Simulation summary

compound, system, functional, remark, shift of the vacuum level by the adsorbate (relative to the adsorbate-free surface) [eV]
"hydroxylated monoclinic ZrO2(-111), with 4.5 bridging OH per nm²", "reacted Hf(NEt2)4 (turned into C16H41HfN4 (with H from the slab, on O)), coverage 0.56 per nm²", r2SCAN on r2SCAN+rVV10 geometries, other products may be lower, -0.23